{"formula": "melt-quenched amorphous InGaZnO4 (quench rate 270 K/ps)", "case": "O atom (bonded to 1 In, 1 Ga and 1 Zn at 1.80 to 2.11 Å), no defects, quench #7", "xc": "LAK on r2SCAN geometries", "remark": "such values missed their lab check; a learned potential made the glass", "¹⁷O NMR quadrupolar coupling parameter C_Q [MHz]": 3.59}